DFT results

| Crystal | System | Functional | Remark | EB(Y 3d5/2) (adsorbate-free surface E_vac = 0, calibrated to one experimental line) [eV] |
|---|---|---|---|---|
| C-type (bixbyite) Y₂O₃(111) without adsorbates | surface Y atom (bonded to 5 O, and to 2 F of the adsorbate; 0.8 Å below the adsorbate-free surface's top heavy atom) beside reacted MoF6 (split into F5Mo (on O and Y) and F (on Y)), surface concentration Γ = 0.52 nm⁻² | r²SCAN ΔSCF on r²SCAN+rVV10 geometries | its lab check passed, but had no case like this; its calibration, in a metal, may not carry over; other products may be lower; less sure for a transition metal in a compound | 161.19 |